DFT results

PBEsol ΔSCF on r²SCAN+rVV10 geometries predicts that an O atom (in a molecule with no bond to the surface; bonded to C; accepting an H bond from O) of intact adsorbed CF3COOH on (101) surface of α-cristobalite SiO2 bearing 2.4 trimethylsiloxy and 2.4 OH groups per square nanometer (θ = 0.61 nm⁻²) (remark: its lab check passed, but had no case like this; one of several forms of this termination; at best metastable, as a reacted form is lower) has a core-level O 1s binding energy (from the vacuum level of the adsorbate-free surface, calibrated to one measured line) of 537.94 eV and a core-level O 1s binding-energy shift (relative to the substrate's own line) of 0.72 eV.